Formula	Space group	Case	Theory	Remark	Electron effective mass [m_0]	lab value
MgZnC2N4	P2/m, no. 10	-	hybrid DFT (HSE06)	-	0.56	-
indium monotelluride	R-3m, no. 166	-	r2SCAN+D3(BJ)	doubtful	0.26	InTe (tetragonal, I4/mcm): electron mass = 0.09 m_e
Li2BrI	I-42d, no. 122	-	DFT (r2SCAN)	-	0.38	-
Ag2TeCl6	R-3, no. 148	-	rev-vdW-DF2	-	1.20	-
SnPt3S8	P2/m, no. 10	-	rVV10	-	0.45	-
Sr2ZnNAs	P21/m, no. 11	-	MS-PBEl	-	0.70	-
InGa3AlP5	Cm, no. 8	-	DFT (PBEsol)	doubtful	0.37	-
CsKZn2As2	P-3m1, no. 164	-	hybrid DFT (HSE06)	-	0.10	-
ZrSn4S10	C2/m, no. 12	ultrathin sheet, 2-layer-thick film	DFT (LDA)	doubtful	1.26	-
Ti2PdS6	P-1, no. 2	-	MS-B86bl	-	0.32	-
CuAg3Zn2Zr2Se8	C2, no. 5	-	DFT (PBEsol)	-	0.68	-
InGeTe3	P-31m	sheet, 1 layer	DFT (r2SCAN)	-	0.42	-
In2B2PAs3	Cm, no. 8	-	HSE12s	-	0.25	-
Te2As2S	R-3m, no. 166	ultrathin sheet, 2-layer-thick film	MS-PBEl	-	0.08	-
Cs3Rb2AuBiSb	R3m, no. 160	-	DFT (PBEsol)	-	0.17	-
Bi2Sb2S3Te3	Pm, no. 6	ultrathin sheet, 2-layer-thick film	DFT (LDA)	-	0.12	-